Computed values

We ran PBEsol on barium aluminum tantalate (Ba2AlTaO6) (P4/mmm) (constrained to the Sr2AlTaO6 lattice) (remark: doubtful) and found that its hole effective mass (harmonic mean over directions) is 1.325 m_0.